Computed values

BH2 on Mo(110) with 6.2 preadsorbed I atoms per nm², 1.12 nm² surface supercell by optB88-vdW//rev-vdW-DF2 (remark: the same calculation in rev-vdW-DF2 missed its lab check on clean surfaces) => formation energy (against BH3(g) and H2(g)) -1.61 eV, change in adsorption energy from the clean surface (positive if weaker) 0.70 eV
interstitial H near the a-HfO2/a-Al2O3 interface, 1.9 Å inside a-Al2O3 from interface 1, coordinated by 1 O (q = +1) or 2 Al (q = -1), EF = EV of a-HfO2, H2 molecule reference by HISS (remark: one site in one model; the H stays a proton, with its electrons on the stack's own atoms; not checked against measurements) => formation energy (charge 0) 1.99 eV
interstitial O near the interface of Al2O3 on Ge(001), 6.3 Å into the amorphous Al2O3 from interface 2, the lower (001) face of Ge against Al2O3, bonded to 1 Al + 1 O at charge 0, Fermi level at the VBM of Ge, against O2 molecules by HISS (remark: one site in one model; not checked against measurements) => formation energy (charge 0) 1.67 eV
H_i near a-SiO2 on β-Ga2O3(010), 3.4 Å into the amorphous SiO2 from interface 1, bonded to 1 O at charge +1, bonded to 1 Si at charge -1, Fermi level at the VBM of β-Ga2O3, against H2 molecules by r2SCAN meta-GGA (remark: one site in one model; not checked against measurements) => formation energy (charge 0) 2.26 eV
interstitial O near the a-ZrO2/a-Al2O3 interface, depth 5.5 Å in amorphous Al2O3 measured from interface 1, bonds to 2 Al and 1 O in the 0 charge state and to 4 Al in the -2 state, Fermi energy at the VBM of a-ZrO2, referenced to molecular O2 by r2SCAN meta-GGA (remark: one site in one model; includes a wider rearrangement of the stack; not converged with the cell's size; not checked against measurements) => formation energy (charge 0) 1.25 eV
AlH(CH3) adsorbed on the CH3-precovered (6.6 nm⁻²), Al/Co-terminated CoAl(110) surface, 0.91 nm² surface supercell by rev-vdW-DF2 (remark: this method missed its lab check on clean surfaces; the layer rearranges into a higher form than its reference, and a lower one may exist) => formation energy (against Al(s) and CH4(g)) -0.76 eV, change in adsorption energy from the clean surface (positive if weaker) 0.78 eV
HCO surface species on a Mo5Si3(110) slab with silicon termination by r2SCAN+rVV10//rev-vdW-DF2 (remark: the same calculation in rev-vdW-DF2 missed its lab check) => formation energy (against CH4(g), H2O(g) and H2(g)) 1.40 eV
Sb on Si's site near the interface of SiO2 on Si3N4, 1.3 Å into the amorphous SiO2 from interface 2, at a site bonded to 1 N + 3 O, Fermi level at the VBM of amorphous Si3N4, against rhombohedral Sb and Si by HSE06 hybrid DFT (remark: one site in one model; not checked against measurements) => formation energy (charge +1) 5.13 eV, formation energy (charge 0) 5.42 eV, formation energy (charge -1) 6.48 eV
SiH3_ad on the NiSi(111) facet terminated by both Ni and Si in the presence of 7.8 preadsorbed nickel atoms per nm², 1.16 nm² surface supercell by rev-vdW-DF2 (remark: this method missed its lab check on clean surfaces; an adsorbed state may be short-lived) => formation energy (against SiH4(g) and H2(g)) -1.62 eV, change in adsorption energy from the clean surface (positive if weaker) -0.74 eV
H interstitial in amorphous In-Ta-O (In:Ta = 5:1), site mean, EF set to the CBM, μ = ½E(H2) by r2SCAN meta-GGA (remark: a learned potential made the glass; not checked against measurements; single trapped electrons weren't searched, and may be lower in hybrids; some of its traps are shallow in r2SCAN, and may ionise in a larger cell) => formation energy (charge -1) 0.64 eV
Pt(CH2)(CH3)(cod) adsorbed on Pt(111), cod: 1,5-cyclooctadiene by optB88-vdW//rev-vdW-DF2 (remark: the same calculation in rev-vdW-DF2 missed its lab check; an adsorbate's ring lies on the surface, and has nearly left its metal) => formation energy (against Pt(s), CH4(g) and H2(g)) 8.04 eV
SiHI2 adsorbed on Si-terminated C54-TiSi2(111) precovered with 8.8 Si per nm², 1.36 nm² cell by rev-vdW-DF2 (remark: this method missed its lab check on clean surfaces) => formation energy (against HI(g), SiH4(g) and H2(g)) -2.32 eV, change in adsorption energy from the clean surface (positive if weaker) 0.16 eV
one F atom replacing one O atom in a-InGaZnO4 at a reduced density of 5.24 g/cm³, O site originally coordinated by two Ga (1.86, 1.90 Å) and two Zn (2.03, 2.27 Å), Fermi level at the CBM, relative to ½F2 and ½O2 by HSE06 hybrid DFT (remark: a learned potential made the glass; not checked against measurements; one site in one model; includes a lasting rearrangement of the glass) => formation energy (charge +1) -0.27 eV
O vacancy in the near-interface region of amorphous Al2O3 on a single MoS2 layer, 3-coordinate site (bonded to Al) in a-Al2O3, 3.8 Å away from interface 2, electron chemical potential at the single-layer MoS2 VBM, O2 molecules as reservoir by HSE06+D3(BJ) (remark: one site in one model; not converged with the cell's size; not checked against measurements) => formation energy (charge +1) 4.19 eV
interstitial H near the interfaces of Hf0.5Zr0.5O2 over SiO2 on Si(001), 0.7 Å into the amorphous SiO2 from interface 2, the first interface of SiO2 with Hf0.5Zr0.5O2, bonded to 1 O at charge +1, bonded to 1 Hf at charge -1, Fermi level at the VBM of Si, against H2 molecules by HSE06 hybrid DFT (remark: one site in one model; its depth differs with its charge; not checked against measurements) => formation energy (charge -1) 0.69 eV
Al(CH3CH(CH2)CH3) adsorbed on Al/Cu-terminated η2-CuAl(001) (axes b < c < a) by rev-vdW-DF2 (remark: this method missed its lab check) => formation energy (against Al(s), CH4(g) and H2(g)) 2.09 eV